Relaxed structures from a DFT study of these cases:
- a Si vacancy with added 2 H near the interface of HfO2 on Si(001)
- a Si vacancy near the interface of HfO2 on Si(001)

They can include metastable forms and reference structures, such as a clean host or a free molecule. Learned potentials proposed many of the starting structures, and made any amorphous part.

A periodic cell (H6Hf39O90Si103, charge -2), relaxed in r2SCAN:
238
Lattice="10.8885 0 0 0 10.8885 0 -0.3885 -0.5417 31.6355" pbc="T T T"
O 1.344 9.339 0.147
O 1.202 4.137 0.26
Si 7.647 8.37 0.374
Si 0.172 10.468 0.392
Si 5.372 10.704 0.424
Si 2.415 3.062 0.534
Si 10.879 5.178 0.646
Si 7.458 3.168 0.726
Si 5.84 4.963 0.715
Si 2.406 8.211 0.682
Si 1.246 1.302 1.673
Si 9.337 9.465 1.684
Si 6.554 1.324 1.835
Si 9.316 4.014 1.921
Si 3.985 4.094 1.917
Si 6.707 6.783 1.89
Si 3.941 9.491 1.875
Si 1.153 6.736 1.961
Si 8.028 -0.033 3.109
Si 10.738 2.591 3.145
Si 2.563 0.004 3.175
Si 5.295 8.114 3.228
Si 10.64 8.14 3.195
Si 5.233 2.646 3.269
Si 2.599 5.431 3.268
Si 8.062 5.459 3.293
Si 9.369 1.289 4.545
Si 1.206 4.004 4.531
Si 1.167 9.51 4.52
Si 6.681 9.503 4.53
Si 3.894 1.307 4.621
Si 6.637 4.046 4.569
Si 3.924 6.792 4.624
Si 9.396 6.793 4.652
Si 10.714 -0.051 5.932
Si 5.306 -0.049 5.921
Si 8.012 2.673 5.908
Si 10.77 5.388 5.931
Si 2.53 8.157 5.924
Si 2.547 2.684 5.951
Si 5.28 5.398 5.953
Si 8.002 8.154 5.95
Si 1.189 1.321 7.287
Si 6.654 1.317 7.304
Si 3.914 4.043 7.327
Si 9.375 4.039 7.265
Si 1.213 6.763 7.316
Si 6.644 6.773 7.288
Si 3.922 9.495 7.274
Si 9.361 9.493 7.328
Si 2.574 -0.025 8.633
Si 10.723 2.685 8.632
Si 8.018 5.406 8.623
Si 5.272 8.127 8.631
Si 8.002 -0.042 8.698
Si 5.289 2.677 8.678
Si 2.564 5.408 8.703
Si 10.722 8.117 8.677
Si 3.92 1.3 10.039
Si 9.385 1.354 10.019
Si 1.167 4.026 10.038
Si 6.691 4.049 10.005
Si 9.356 6.739 10.034
Si 3.955 6.78 10.035
Si 1.231 9.497 9.997
Si 6.592 9.475 10.034
Si -0.121 -0.016 11.349
Si 5.312 0.001 11.428
Si 2.54 2.666 11.39
Si 8.005 2.668 11.386
Si 5.326 5.403 11.369
Si 10.704 5.385 11.425
Si 7.945 8.074 11.373
Si 2.587 8.158 11.376
Si 9.327 9.514 12.598
Si 6.464 1.573 12.746
Si 3.865 4.117 12.671
Si 1.215 6.795 12.711
Si 1.205 1.317 12.814
Si 9.334 4.037 12.819
Si 6.642 6.699 12.838
Si 3.916 9.502 12.794
H 4.67 3.353 13.65
Si 7.932 0.11 13.739
Si 10.653 8.15 13.945
Si 2.622 5.474 14.086
Si 2.534 -0.062 14.22
Si -0.122 2.719 14.188
Si 5.229 8.076 14.151
Si 7.933 5.287 14.281
H 4.906 1.711 14.614
Si 6.708 9.602 15.125
Si 9.199 1.325 15.285
Si 9.462 6.73 15.38
Si 1.094 9.398 15.408
Si 1.357 4.096 15.519
Si 6.458 3.949 15.574
Si 3.942 1.207 15.661
Si 3.951 6.702 15.664
Si 8.133 8.333 16.4
Si 10.312 -0.276 16.521
Si 1.996 7.621 16.646
Si 0.349 5.87 16.695
Si 5.575 -0.066 16.778
Si 7.628 2.314 16.767
Si 2.998 2.998 16.906
Si 5.248 5.185 17.134
O 9.18 9.489 17.198
O 7.015 7.66 17.337
O 6.645 1.063 17.36
O 4.087 4.023 17.716
O 10.598 0.432 18.001
H 8.38 2.736 17.982
O 5.061 9.825 18.014
H 2.139 8.073 18.052
O -0.012 5.437 18.221
O 2.378 2.366 18.31
O 5.754 5.801 18.606
Hf 5.989 7.991 19.01
Hf 9.221 10.24 19.272
Hf 0.992 1.403 19.418
O 7.717 8.991 19.424
O 1.684 10.31 19.535
O 3.909 7.899 19.596
Hf 3.688 9.998 19.694
O 10.58 2.852 19.783
O 8.079 0.896 19.897
O 4.313 1.078 19.916
Hf 10.111 4.875 19.939
O 8.578 6.179 19.857
O 5.957 3.03 20.042
Hf 3.914 3.193 20.098
O 10.122 8.766 20.282
Hf 6.82 4.992 20.427
O 2.472 4.58 20.469
O 8.492 3.791 20.621
O 5.478 9.767 20.658
O 10.488 0.393 20.768
Hf 6.232 0.949 20.755
O 6.521 7.172 20.789
O 2.071 1.98 21.05
O 4.807 5.087 21.047
Hf 3.335 6.63 21.123
Hf 8.393 7.872 21.17
Hf 9.211 2.031 21.348
O 0.338 5.282 21.532
Hf 0.853 9.597 21.455
O 1.509 7.659 21.573
O 2.941 10.093 21.633
O 7.63 9.893 21.902
O 7.319 1.97 22.174
O 4.018 2.911 22.198
Hf 1.669 3.809 22.252
O 4.4 7.683 22.34
O 9.133 6.35 22.425
O 6.892 4.95 22.49
O 5.253 0.521 22.646
O -0.226 2.831 22.553
Hf 3.213 0.905 22.703
Hf 5.706 9.113 22.726
O 10.165 8.734 22.83
O 3.025 5.443 22.926
Hf 0.156 6.769 22.984
Hf 5.003 4.529 23.188
O 1.044 -0.261 23.273
O 7.415 7.969 23.275
O 9.208 0.784 23.412
O 2.039 2.261 23.669
Hf 8.621 9.763 23.713
Hf 7.824 6.014 24.007
Hf 0.207 1.487 24.072
Hf 6.792 1.499 24.072
O 0.859 5.052 24.056
O 1.636 7.739 24.34
O 5.969 3.247 24.383
O 6.662 10.37 24.429
O 3.307 -0.231 24.473
O 5.712 5.994 24.509
O 9.937 6.667 24.84
O 4.966 8.594 24.751
Hf 2.616 6 24.933
O 3.653 4.243 25.083
O 8.546 4.422 25.21
Hf 1.664 9.598 25.235
O 0.248 2.868 25.532
O 5.139 1.347 25.6
O 8.849 9.618 25.709
O 0.733 0.414 25.793
O 7.989 1.519 25.771
Hf 10.517 4.814 25.757
O 7.649 7.031 25.855
Hf 4.792 10.284 25.871
Hf 5.672 7.26 26.085
Hf 4.385 3.004 26.391
O 1.413 5.662 26.542
O 3.66 6.834 26.486
Hf 9.409 7.777 26.563
O 0.345 8.725 26.716
Hf 7.803 3.29 26.843
O 3.06 9.499 26.769
O 5.944 4.188 26.89
O 6.232 9.206 27.049
Hf 8.007 -0.13 27.309
Hf 0.483 1.832 27.348
O 2.512 2.697 27.337
O 9.779 3.386 27.355
O 9.901 6 27.511
O 4.503 0.328 27.938
O 9.824 0.501 27.858
O 7.108 1.708 28.031
Hf 2.337 6.667 28.109
O 6.111 6.736 28.111
O 8.902 8.901 28.216
O 1.441 0.225 28.544
O 7.832 4.333 28.738
O 3.68 5.289 28.677
Hf -0.065 9.724 28.675
O 4.737 2.955 28.765
Hf 3.128 9.933 28.783
Hf 5.862 4.891 28.876
Hf 10.096 4.629 29.016
O 1.645 8.461 28.982
O 0.536 2.977 29.087
O 6.941 -0.442 29.19
Hf 2.512 3.618 29.152
O 1.207 5.368 29.18
O 4.382 8.449 29.242
Hf 6.366 8.481 29.175
Hf 5.638 1.169 29.279
O 7.494 7.351 30.479
O 10.224 10.234 30.509
O 4.441 -0.029 30.649
O 2.784 2.42 30.731
O 5.376 4.862 30.794
H 7.275 2.292 30.878
O 9.78 5.112 30.912
H 2.668 6.992 31.159
O 6.094 9.008 31.567

A periodic cell (H6Hf39O90Si103, charge -2), relaxed in r2SCAN:
238
Lattice="10.8885 0 0 0 10.8885 0 -0.3885 -0.5417 31.6355" pbc="T T T"
O 1.331 9.335 0.147
O 1.198 4.137 0.253
Si 7.637 8.365 0.376
Si 0.164 10.468 0.399
Si 5.357 10.694 0.423
Si 2.409 3.06 0.537
Si 10.875 5.175 0.649
Si 7.445 3.164 0.726
Si 5.83 4.961 0.718
Si 2.393 8.207 0.686
Si 1.24 1.3 1.676
Si 9.326 9.463 1.686
Si 6.539 1.319 1.831
Si 9.309 4.008 1.918
Si 3.975 4.095 1.921
Si 6.698 6.781 1.893
Si 3.93 9.486 1.878
Si 1.143 6.732 1.968
Si 8.016 -0.036 3.11
Si 10.73 2.588 3.148
Si 2.554 0.001 3.177
Si 5.286 8.109 3.232
Si 10.629 8.138 3.199
Si 5.22 2.643 3.271
Si 2.589 5.428 3.275
Si 8.056 5.454 3.292
Si 9.359 1.286 4.545
Si 1.197 4 4.538
Si 1.159 9.506 4.523
Si 6.671 9.5 4.533
Si 3.885 1.302 4.624
Si 6.628 4.044 4.566
Si 3.916 6.788 4.63
Si 9.387 6.787 4.656
Si 5.296 -0.053 5.925
Si 10.706 -0.053 5.933
Si 8.001 2.671 5.906
Si 10.76 5.383 5.937
Si 2.523 8.155 5.929
Si 2.538 2.679 5.957
Si 5.274 5.396 5.957
Si 7.992 8.148 5.954
Si 1.173 1.32 7.293
Si 6.643 1.317 7.303
Si 3.909 4.038 7.328
Si 9.359 4.034 7.266
Si 1.209 6.757 7.32
Si 6.634 6.776 7.3
Si 3.913 9.494 7.281
Si 9.354 9.489 7.327
Si 2.565 -0.024 8.638
Si 10.714 2.692 8.636
Si 8.004 5.399 8.631
Si 5.254 8.121 8.648
Si 7.995 -0.042 8.692
Si 5.283 2.67 8.684
Si 2.562 5.404 8.706
Si 10.716 8.113 8.677
Si 3.896 1.31 10.046
Si 9.38 1.347 10.016
Si 1.183 4.011 10.041
Si 6.671 4.051 10.017
Si 9.356 6.729 10.032
Si 1.231 9.485 9.999
Si 6.586 9.482 10.033
Si 3.964 6.745 10.057
Si -0.12 -0.019 11.341
Si 5.298 0.015 11.428
Si 2.583 2.717 11.425
Si 7.989 2.66 11.382
Si 5.258 5.319 11.422
Si 10.732 5.388 11.415
Si 2.586 8.134 11.375
Si 7.937 8.067 11.356
Si 9.317 9.511 12.578
Si 1.244 6.77 12.74
Si 1.217 1.326 12.783
Si 6.423 1.606 12.759
Si 4.047 3.881 12.841
Si 9.36 4.021 12.784
Si 6.611 6.692 12.793
Si 3.914 9.492 12.78
Si 7.906 0.107 13.711
Si 10.665 8.16 13.93
Si 2.686 5.369 14.025
Si 5.231 8.067 14.14
Si 2.536 -0.057 14.19
Si -0.113 2.71 14.176
Si 8.012 5.363 14.197
H 4.954 1.712 14.671
H 5.515 3.678 14.741
Si 6.711 9.591 15.119
Si 9.211 1.286 15.25
Si 9.493 6.754 15.384
Si 1.107 9.402 15.403
Si 1.363 4.087 15.499
Si 3.923 6.69 15.618
Si 3.927 1.183 15.654
Si 6.635 4.095 15.673
Si 8.136 8.33 16.403
Si 10.325 10.6 16.521
Si 1.997 7.61 16.631
Si 7.651 2.251 16.74
Si 0.365 5.853 16.687
Si 5.557 -0.088 16.766
Si 2.974 2.973 16.889
Si 5.191 5.238 17.139
O 9.186 9.483 17.204
O 6.615 1.073 17.335
O 7.023 7.647 17.343
O 4.095 4.014 17.627
H 8.369 2.783 17.932
O 10.598 0.435 17.998
H 2.17 8.066 18.033
O 5.07 9.816 18.024
O -0.022 5.426 18.212
O 2.391 2.374 18.323
O 5.732 5.805 18.598
Hf 5.992 7.999 19.015
Hf 9.232 10.235 19.275
Hf 0.997 1.404 19.419
O 7.721 8.992 19.426
O 1.685 10.31 19.537
O 3.911 7.895 19.603
Hf 3.688 9.993 19.699
O 10.581 2.849 19.781
O 8.082 0.896 19.882
O 4.323 1.068 19.925
Hf 10.115 4.873 19.939
O 8.577 6.172 19.858
O 5.961 3.028 20.039
Hf 3.921 3.18 20.129
O 10.124 8.76 20.289
Hf 6.823 4.986 20.44
O 2.479 4.576 20.472
O 8.496 3.787 20.622
O 5.481 9.755 20.661
O 10.49 0.391 20.767
Hf 6.241 0.927 20.761
O 6.522 7.164 20.784
O 2.074 1.975 21.054
O 4.811 5.081 21.056
Hf 3.338 6.628 21.131
Hf 8.391 7.87 21.173
Hf 9.214 2.027 21.349
O 0.342 5.284 21.532
Hf 0.856 9.597 21.461
O 1.514 7.658 21.578
O 2.945 10.085 21.635
O 7.629 9.901 21.903
O 7.322 1.96 22.173
O 4.024 2.903 22.207
Hf 1.667 3.81 22.257
O 4.406 7.677 22.347
O 9.137 6.354 22.426
O 6.899 4.949 22.494
O -0.226 2.831 22.552
O 5.252 0.512 22.65
Hf 3.209 0.896 22.715
Hf 5.705 9.114 22.738
O 10.173 8.739 22.839
O 3.026 5.438 22.932
Hf 0.16 6.771 22.989
Hf 5.008 4.531 23.2
O 1.056 -0.25 23.267
O 7.418 7.971 23.27
O 9.214 0.782 23.412
O 2.04 2.265 23.672
Hf 8.623 9.764 23.718
Hf 7.831 6.016 24.014
Hf 0.209 1.489 24.077
Hf 6.794 1.497 24.076
O 0.86 5.051 24.058
O 1.64 7.738 24.344
O 5.979 3.247 24.381
O 6.667 10.367 24.433
O 3.308 -0.232 24.481
O 5.721 5.996 24.513
O 9.938 6.667 24.843
O 4.967 8.597 24.757
Hf 2.618 5.999 24.942
O 3.662 4.245 25.091
O 8.548 4.424 25.215
Hf 1.665 9.594 25.248
O 0.252 2.869 25.536
O 5.139 1.349 25.604
O 8.853 9.62 25.712
O 0.732 0.414 25.793
O 7.991 1.518 25.772
Hf 10.519 4.815 25.764
O 7.653 7.039 25.853
Hf 4.79 10.285 25.884
Hf 5.676 7.262 26.092
Hf 4.384 3.001 26.407
O 1.416 5.667 26.548
O 3.664 6.836 26.488
Hf 9.413 7.779 26.569
O 0.348 8.725 26.719
Hf 7.806 3.288 26.848
O 3.058 9.502 26.777
O 5.948 4.185 26.893
O 6.232 9.205 27.053
Hf 8.009 -0.133 27.315
O 2.512 2.697 27.344
Hf 0.483 1.832 27.354
O 9.782 3.387 27.357
O 9.901 6 27.514
O 4.504 0.327 27.944
O 9.824 0.503 27.862
O 7.107 1.703 28.033
Hf 2.349 6.673 28.119
O 6.118 6.733 28.112
O 8.905 8.903 28.219
O 1.441 0.227 28.547
O 7.835 4.329 28.741
O 3.685 5.285 28.675
Hf -0.065 9.727 28.687
O 4.74 2.951 28.766
Hf 3.129 9.937 28.802
Hf 5.866 4.89 28.882
Hf 10.1 4.631 29.021
O 1.642 8.467 28.989
O 0.536 2.979 29.09
O 6.938 -0.446 29.195
Hf 2.511 3.62 29.16
O 1.211 5.371 29.182
O 4.367 8.427 29.224
Hf 6.355 8.477 29.184
Hf 5.642 1.167 29.289
O 7.487 7.345 30.479
O 10.221 10.239 30.513
O 4.424 -0.051 30.636
O 2.784 2.417 30.733
O 5.37 4.861 30.794
H 7.255 2.289 30.874
O 9.78 5.116 30.913
H 2.655 6.989 31.161
O 6.079 8.999 31.556

A periodic cell (H6Hf39O90Si103, charge -1, net moment 1 μB), relaxed in r2SCAN:
238
Lattice="10.8885 0 0 0 10.8885 0 -0.3885 -0.5417 31.6355" pbc="T T T"
O 1.344 9.334 0.153
O 1.201 4.131 0.267
Si 7.648 8.369 0.371
Si 0.172 10.463 0.393
Si 5.376 10.705 0.426
Si 2.416 3.056 0.529
Si 10.879 5.173 0.647
Si 7.462 3.165 0.725
Si 5.841 4.958 0.715
Si 2.409 8.205 0.677
Si 1.249 1.296 1.67
Si 9.339 9.457 1.684
Si 6.558 1.322 1.836
Si 9.318 4.008 1.922
Si 3.988 4.085 1.915
Si 6.711 6.778 1.887
Si 3.945 9.486 1.871
Si 1.158 6.729 1.958
Si 8.03 -0.039 3.104
Si 10.741 2.583 3.141
Si 2.565 -0.003 3.169
Si 5.297 8.106 3.222
Si 10.643 8.132 3.191
Si 5.234 2.64 3.27
Si 2.602 5.422 3.263
Si 8.065 5.453 3.29
Si 9.371 1.28 4.536
Si 1.208 3.996 4.526
Si 1.171 9.5 4.513
Si 6.683 9.496 4.522
Si 3.895 1.298 4.616
Si 6.641 4.041 4.564
Si 3.927 6.783 4.617
Si 9.402 6.785 4.648
Si 5.307 -0.061 5.913
Si 10.715 -0.061 5.919
Si 2.549 2.675 5.945
Si 8.017 2.665 5.898
Si 5.283 5.39 5.945
Si 10.775 5.379 5.926
Si 2.532 8.145 5.916
Si 8.006 8.148 5.94
Si 1.187 1.306 7.273
Si 6.657 1.307 7.288
Si 3.917 4.034 7.316
Si 9.38 4.028 7.257
Si 1.221 6.75 7.311
Si 6.65 6.768 7.277
Si 3.923 9.482 7.264
Si 9.37 9.48 7.316
Si 2.561 -0.049 8.616
Si 10.738 2.679 8.622
Si 8.028 5.405 8.608
Si 5.266 8.105 8.622
Si 8.008 -0.05 8.678
Si 5.29 2.662 8.66
Si 2.575 5.397 8.699
Si 10.728 8.105 8.669
Si 3.895 1.294 10.005
Si 9.411 1.328 9.994
Si 1.188 4.012 10.035
Si 6.677 4.06 9.973
Si 9.37 6.726 10.026
Si 3.958 6.763 10.044
Si 6.609 9.448 10.001
Si 1.232 9.475 10.001
Si 8.074 2.731 11.31
Si 5.226 -0.094 11.353
Si -0.108 -0.027 11.353
Si 2.546 2.639 11.402
Si 5.32 5.367 11.385
Si 10.738 5.382 11.416
Si 2.587 8.133 11.389
Si 7.95 8.056 11.357
Si 6.649 1.35 12.506
Si 9.36 9.465 12.58
Si 3.902 4.037 12.681
Si 1.261 6.742 12.739
Si 1.219 1.29 12.829
Si 9.376 4.04 12.811
Si 6.63 6.705 12.817
Si 3.879 9.488 12.826
H 5.829 2.181 13.42
Si 7.984 0.004 13.808
Si 10.696 8.13 13.956
Si 2.661 5.369 14.123
Si 5.224 8.065 14.149
Si -0.111 2.708 14.185
Si 8.016 5.372 14.226
Si 2.584 -0.006 14.276
H 5.572 3.603 14.764
Si 6.656 9.594 15.172
Si 9.218 1.308 15.288
Si 9.482 6.769 15.408
Si 1.114 9.416 15.408
Si 4.002 1.338 15.563
Si 1.342 4.052 15.555
Si 6.624 4.113 15.695
Si 3.921 6.71 15.653
Si 8.112 8.345 16.431
Si 10.326 10.601 16.546
Si 1.974 7.62 16.647
Si 0.346 5.852 16.709
Si 5.49 -0.003 16.753
Si 7.633 2.259 16.768
Si 2.97 2.908 16.919
Si 5.157 5.232 17.164
O 9.178 9.491 17.205
O 6.632 1.07 17.366
O 7.002 7.643 17.353
O 4.074 4.013 17.627
H 8.372 2.821 17.93
O 10.587 0.446 18.008
O 5.037 9.861 18.004
H 2.161 8.043 18.055
O -0.031 5.431 18.228
O 2.395 2.419 18.4
O 5.71 5.813 18.599
Hf 5.972 8.03 19.033
Hf 9.216 10.255 19.294
Hf 0.984 1.42 19.447
O 7.711 9.007 19.419
O 1.664 10.321 19.537
O 3.894 7.914 19.597
Hf 3.668 10.018 19.69
O 10.556 2.857 19.786
O 8.071 0.918 19.891
O 4.303 1.084 19.95
O 8.559 6.179 19.853
O 5.945 3.043 20.032
Hf 10.094 4.88 19.962
Hf 3.899 3.195 20.135
O 10.111 8.77 20.288
Hf 6.807 4.994 20.45
O 2.461 4.591 20.489
O 8.48 3.798 20.643
O 5.471 9.764 20.643
O 10.473 0.399 20.781
Hf 6.224 0.944 20.765
O 6.508 7.179 20.783
O 2.049 1.982 21.08
O 4.797 5.094 21.059
Hf 3.322 6.64 21.133
Hf 8.383 7.88 21.176
Hf 9.197 2.035 21.37
O 0.327 5.29 21.545
Hf 0.845 9.602 21.466
O 1.499 7.664 21.579
O 2.929 10.096 21.633
O 7.621 9.906 21.895
O 7.299 1.974 22.181
O 4.008 2.914 22.215
Hf 1.657 3.822 22.277
O 4.393 7.693 22.343
O 9.121 6.359 22.421
O 6.882 4.955 22.5
O 5.24 0.512 22.649
O -0.237 2.842 22.563
Hf 3.197 0.903 22.718
Hf 5.695 9.123 22.734
O 10.155 8.743 22.834
O 3.017 5.457 22.936
Hf 0.145 6.779 22.993
Hf 4.99 4.541 23.205
O 1.04 -0.25 23.277
O 7.407 7.981 23.269
O 9.2 0.794 23.407
O 2.03 2.267 23.686
Hf 8.61 9.774 23.718
Hf 7.818 6.025 24.015
Hf 0.197 1.495 24.083
Hf 6.777 1.506 24.085
O 0.85 5.058 24.062
O 1.621 7.748 24.346
O 5.952 3.255 24.398
O 6.66 10.375 24.431
O 3.295 -0.229 24.483
O 5.709 6.005 24.514
O 9.923 6.673 24.842
O 4.959 8.603 24.754
Hf 2.605 6.013 24.944
O 3.644 4.258 25.087
O 8.535 4.431 25.214
Hf 1.653 9.603 25.246
O 0.238 2.875 25.54
O 5.13 1.349 25.603
O 8.849 9.629 25.711
O 0.72 0.419 25.799
O 7.983 1.528 25.771
Hf 10.506 4.82 25.764
O 7.64 7.046 25.855
Hf 4.78 10.288 25.881
Hf 5.663 7.269 26.092
Hf 4.38 3.013 26.391
O 1.401 5.671 26.548
O 3.65 6.844 26.492
Hf 9.399 7.785 26.569
O 0.338 8.728 26.728
Hf 7.794 3.299 26.849
O 3.05 9.503 26.778
O 5.936 4.2 26.893
O 6.225 9.214 27.051
Hf 8.001 -0.12 27.311
O 2.505 2.706 27.338
Hf 0.475 1.84 27.356
O 9.77 3.394 27.361
O 9.889 6.006 27.515
O 4.492 0.335 27.942
O 9.815 0.508 27.866
O 7.097 1.716 28.03
Hf 2.325 6.674 28.116
O 6.105 6.744 28.113
O 8.889 8.909 28.219
O 1.432 0.231 28.55
O 7.822 4.34 28.744
O 3.67 5.299 28.684
Hf -0.072 9.731 28.677
O 4.729 2.964 28.763
Hf 3.12 9.938 28.791
Hf 5.853 4.9 28.877
Hf 10.087 4.636 29.02
O 1.64 8.468 28.992
O 0.529 2.984 29.093
O 6.934 -0.431 29.193
Hf 2.506 3.625 29.151
O 1.196 5.375 29.186
Hf 6.368 8.49 29.174
Hf 5.629 1.177 29.279
O 4.386 8.465 29.253
O 7.494 7.35 30.478
O 10.218 10.231 30.516
O 4.443 -0.018 30.66
O 2.783 2.42 30.728
O 5.366 4.86 30.798
H 7.287 2.288 30.882
O 9.774 5.11 30.921
H 2.671 6.987 31.155
O 6.101 9.012 31.575

A periodic cell (H6Hf39O90Si103, charge -1, net moment 1 μB), relaxed in r2SCAN:
238
Lattice="10.8885 0 0 0 10.8885 0 -0.3885 -0.5417 31.6355" pbc="T T T"
O 1.333 9.336 0.149
O 1.199 4.135 0.258
Si 7.641 8.366 0.373
Si 0.165 10.468 0.397
Si 5.361 10.695 0.421
Si 2.412 3.059 0.531
Si 10.877 5.175 0.647
Si 7.451 3.166 0.722
Si 5.833 4.961 0.716
Si 2.396 8.207 0.678
Si 1.242 1.3 1.671
Si 9.329 9.463 1.683
Si 6.543 1.322 1.827
Si 9.311 4.01 1.916
Si 3.979 4.091 1.916
Si 6.702 6.78 1.889
Si 3.932 9.485 1.872
Si 1.148 6.732 1.961
Si 8.018 -0.034 3.1
Si 10.733 2.588 3.139
Si 2.557 0.001 3.17
Si 5.289 8.11 3.223
Si 10.633 8.137 3.191
Si 5.225 2.643 3.268
Si 2.594 5.427 3.264
Si 8.059 5.455 3.287
Si 9.359 1.287 4.534
Si 1.2 4.001 4.524
Si 1.161 9.507 4.513
Si 6.672 9.503 4.521
Si 3.885 1.303 4.616
Si 6.633 4.046 4.562
Si 3.919 6.788 4.617
Si 9.391 6.79 4.646
Si 5.297 -0.053 5.913
Si 10.703 -0.053 5.918
Si 2.537 2.68 5.946
Si 8.009 2.674 5.898
Si 5.277 5.398 5.946
Si 10.768 5.385 5.922
Si 2.524 8.152 5.913
Si 7.995 8.155 5.938
Si 1.17 1.316 7.278
Si 6.647 1.317 7.287
Si 3.91 4.039 7.312
Si 9.375 4.038 7.255
Si 1.212 6.758 7.306
Si 6.641 6.781 7.279
Si 3.913 9.488 7.263
Si 9.357 9.49 7.315
Si 2.551 -0.041 8.612
Si 10.719 2.688 8.632
Si 8.025 5.417 8.603
Si 5.261 8.123 8.629
Si 7.996 -0.039 8.678
Si 5.284 2.672 8.661
Si 2.565 5.405 8.69
Si 10.719 8.114 8.664
Si 3.884 1.296 9.998
Si 9.373 1.347 10.007
Si 1.186 4.019 10.03
Si 6.682 4.073 9.967
Si 9.363 6.74 10.026
Si 3.954 6.764 10.032
Si 1.218 9.486 9.996
Si 6.594 9.48 10.016
Si -0.132 -0.015 11.342
Si 7.997 2.704 11.348
Si 5.259 -0.013 11.384
Si 2.575 2.678 11.392
Si 5.3 5.359 11.37
Si 10.732 5.386 11.407
Si 2.58 8.134 11.368
Si 7.944 8.081 11.355
Si 9.31 9.525 12.593
Si 6.409 1.597 12.65
Si 4.095 3.871 12.719
Si 1.277 6.729 12.729
Si 1.209 1.322 12.787
Si 9.36 4.033 12.786
Si 6.621 6.708 12.792
Si 3.901 9.488 12.779
Si 7.87 0.137 13.747
Si 10.684 8.143 13.928
Si 2.747 5.307 14.047
Si 5.227 8.073 14.133
Si 2.523 -0.066 14.194
Si -0.122 2.712 14.173
Si 8.019 5.379 14.202
H 4.844 1.789 14.706
H 5.611 3.617 14.792
Si 6.687 9.599 15.132
Si 9.205 1.302 15.268
Si 9.487 6.77 15.391
Si 1.1 9.396 15.41
Si 1.351 4.081 15.503
Si 3.932 6.692 15.615
Si 3.889 1.175 15.681
Si 6.668 4.13 15.716
Si 8.119 8.341 16.414
Si 10.315 10.6 16.532
Si 1.996 7.605 16.627
Si 0.355 5.856 16.692
Si 5.546 -0.077 16.782
Si 7.661 2.264 16.776
Si 2.947 2.978 16.912
Si 5.18 5.251 17.151
O 9.174 9.487 17.202
O 6.607 1.088 17.33
O 7 7.651 17.338
O 4.083 4.024 17.596
O 10.596 0.433 18
H 8.38 2.779 17.97
H 2.2 8.039 18.03
O 5.058 9.825 18.025
O -0.019 5.41 18.208
O 2.384 2.377 18.34
O 5.716 5.811 18.605
Hf 5.986 8.001 19.037
Hf 9.231 10.235 19.289
Hf 0.994 1.403 19.443
O 7.722 8.988 19.423
O 1.679 10.305 19.539
O 3.907 7.894 19.605
Hf 3.68 9.992 19.717
O 10.574 2.845 19.784
O 8.08 0.896 19.884
O 4.328 1.062 19.931
Hf 10.111 4.869 19.949
O 8.575 6.165 19.853
O 5.965 3.027 20.041
Hf 3.929 3.173 20.173
O 10.124 8.756 20.293
O 2.48 4.57 20.484
Hf 6.825 4.978 20.459
O 8.499 3.785 20.641
O 5.484 9.742 20.659
O 10.486 0.387 20.774
Hf 6.242 0.91 20.774
O 6.524 7.157 20.79
O 2.075 1.97 21.068
O 4.812 5.073 21.07
Hf 3.335 6.623 21.142
Hf 8.393 7.868 21.181
Hf 9.209 2.021 21.368
O 0.34 5.282 21.535
Hf 0.853 9.589 21.473
O 1.514 7.654 21.582
O 2.943 10.079 21.643
O 7.63 9.902 21.899
O 7.314 1.954 22.182
O 4.032 2.892 22.228
Hf 1.661 3.812 22.273
O 9.135 6.352 22.424
O 4.407 7.674 22.35
O 6.901 4.941 22.506
O -0.227 2.831 22.558
O 5.247 0.494 22.656
Hf 3.202 0.884 22.737
O 10.173 8.738 22.84
Hf 5.706 9.11 22.751
O 3.025 5.437 22.938
Hf 0.158 6.769 22.996
Hf 5.008 4.532 23.219
O 1.059 -0.247 23.271
O 7.422 7.973 23.271
O 9.217 0.781 23.407
O 2.038 2.265 23.682
Hf 8.623 9.765 23.724
Hf 7.835 6.016 24.022
Hf 0.207 1.488 24.087
Hf 6.789 1.495 24.09
O 0.858 5.049 24.061
O 1.635 7.738 24.347
O 5.975 3.247 24.401
O 6.674 10.364 24.437
O 3.302 -0.237 24.494
O 5.725 5.998 24.517
O 9.936 6.666 24.844
O 4.968 8.598 24.761
Hf 2.616 6.002 24.95
O 3.663 4.249 25.095
O 8.548 4.424 25.218
Hf 1.661 9.589 25.262
O 0.252 2.869 25.542
O 5.137 1.342 25.606
O 8.862 9.621 25.715
O 0.727 0.41 25.798
O 7.996 1.519 25.772
Hf 10.519 4.813 25.77
O 7.653 7.042 25.856
Hf 4.786 10.282 25.896
Hf 5.676 7.262 26.098
Hf 4.389 3.002 26.406
O 3.663 6.839 26.491
O 1.414 5.668 26.551
Hf 9.412 7.777 26.576
O 0.35 8.719 26.73
O 3.056 9.498 26.787
Hf 7.805 3.29 26.853
O 5.948 4.191 26.896
O 6.233 9.205 27.056
Hf 8.011 -0.131 27.318
O 2.514 2.698 27.344
Hf 0.484 1.832 27.361
O 9.781 3.387 27.362
O 9.899 5.999 27.516
O 4.501 0.326 27.947
O 9.823 0.503 27.868
O 7.103 1.704 28.029
Hf 2.346 6.676 28.124
O 6.119 6.735 28.114
O 8.903 8.904 28.222
O 1.44 0.227 28.552
O 7.834 4.329 28.746
O 3.684 5.29 28.678
Hf -0.065 9.727 28.69
O 4.74 2.954 28.765
Hf 3.128 9.937 28.812
Hf 5.866 4.893 28.883
Hf 10.1 4.631 29.024
O 1.643 8.468 29
O 0.539 2.98 29.094
O 6.938 -0.443 29.198
Hf 2.514 3.622 29.157
O 1.21 5.373 29.185
O 4.372 8.432 29.233
Hf 6.359 8.48 29.183
Hf 5.64 1.169 29.287
O 7.49 7.345 30.48
O 10.216 10.24 30.516
O 4.424 -0.047 30.641
O 2.787 2.417 30.731
O 5.366 4.861 30.796
H 7.267 2.292 30.873
O 9.778 5.117 30.916
H 2.658 6.989 31.154
O 6.085 9.002 31.563
